Crystal  Space group  Case  Functional  Remark  Specific surface energy [J/m²]
tetragonal CoPd₃(110)  P4/mmm  5.7 Å slab  DFT (r2SCAN)  -  1.77
SrCa2Pd2  P4/mbm  (100) surface, 15.8 Å film  r2SCAN+SOC  -  0.67
monoclinic IrLa₂Pd(010)  P2₁/m  4.4 Å slab  N12  doubtful: it includes the strain energy of another functional's geometry  0.89
orthorhombic O₃SnZn(010)  Pnc2  15.6 Å slab  MACE-MPA-0+D3(BJ) (machine-learned potential)  -  1.47
orthorhombic HfRuSi(010)  Pnma  4.0 Å slab  vdW-DF-cx  doubtful: it includes the strain energy of another functional's geometry  2.75
orthorhombic FePt₂Zr₅(100)  Pbam  10.7 Å slab  HISS  doubtful: it includes the strain energy of another functional's geometry  1.62
trigonal AgS₂Y(112̄0)  P3m1  6.0 Å slab  r2SCAN+D3(BJ)-ATM  -  0.83
B8 BaO(101̄0)  -  6.5 Å slab  SevenNet-0+D3(BJ) (machine-learned potential)  -  0.66
rhombohedral CCdN₂(112̄0)  R3̄m  8.8 Å slab  DFT (LDA)  doubtful: it includes the strain energy of another functional's geometry  0.60
trigonal C₃Si₂Ti(112̄0)  P3m1  6.3 Å slab  hybrid DFT (HSE06)  doubtful: it includes the strain energy of another functional's geometry  2.37
tetragonal CoFe₄Ni₂Pd(100)  I4mm  9.0 Å slab  PET-OMat-S (machine-learned potential)  -  2.25
orthorhombic PdTa₅(010)  Cmmm  13.5 Å slab  EAM (force field)  -  2.20